DFT results

* γ-Si3N4 (Fd-3m), Nb substituting for Si (6-fold site), 16.7% Nb: sX-LDA (remark: doubtful: a hybrid seldom loses a moment, so this one has probably kept a false state from its start) theoretical largest gap near EF 1.353 eV, theoretical E_LUMO − E_HOMO 0.000 eV, M_tot per cell 0.111 μ_B, largest local magnetic moment (spin contribution) 0.088 μ_B [experimental value: undoped Si3N4 (c (cubic), Fd-3m): band gap = 4.8 eV]
* Ta2Pd9Ga (No. 123), neutral V(Ta), 24-atom supercell, elemental reference states: LAK (remark: doubtful: it includes the strain energy of another functional's geometry) formation energy 0.23 eV
* Au5Zn2Ga2, thin (001)-oriented layer, around 10 Å in thickness, indices relative to the ordered structure's axes: BEEF-vdW (remark: doubtful) mean density of states in a window of roughly ±0.2 eV centred on EF 0.270 states/eV per atom
* Ti4GaC2As (P-6m2): SevenNet-0 (machine-learned potential) stiffness matrix element C44 75.21 GPa, Hill-averaged Poisson ratio 0.302, longitudinal wave speed cL in a polycrystal 6.445 km/s, speed of sound (shear waves, polycrystal) 3.432 km/s, Debye temperature from elastic constants 477.3 K
* ScNi2Al2 (100) (No. 129), thickness t = 5.7 Å: r2SCAN surface energy σ 1.78 J/m^2
* ScCuIn (No. 194), neutral Sc(i), 36 atoms/cell: BEEF-vdW mean density of states in a window of roughly ±0.4 eV centred on EF 0.702 states/eV per atom
* silver tetraiodomercurate (No. 121): HSE06 a 6.605 angstrom, unit cell dimension c 12.82 angstrom, volumetric mass density 5.487 g/cm3, average nearest-neighbour interatomic distance 2.840 angstrom, shortest nearest-neighbor distance 2.831 angstrom [experimental value: Ag2HgI4 (α (tetragonal)): density = 6.02 g/cm³]
* AuAgIn4 (No. 123): PBEsol (remark: without LO-TO splitting) maximum zone-center phonon frequency (no LO-TO splitting) 151 cm⁻¹
* Sc5ZrAu4 (P4/mmm), (110) surface, 7.0 Å film: PET-OMat-S (machine-learned potential) surface energy σ 1.08 J/m^2
* MnCoFe6Pd2Ni2 (No. 6): LDA (remark: doubtful: it includes the strain energy of another functional's geometry) E_f 0.08 eV/atom
* IrRh5Pt4 (No. 123): PBEsol mean density of states in a window of roughly ±0.4 eV centred on EF 1.463 states/eV per atom, arithmetic mean of the Voigt and Reuss shear moduli 141.2 GPa, modulus of elasticity (Hill average) 366.8 GPa, stiffness matrix element C11 505.4 GPa, stiffness matrix element C12 175.5 GPa, stiffness matrix element C13 232.1 GPa
* Pd8Ga2Ge (No. 71): PBEsol Debye temperature from elastic constants 288.9 K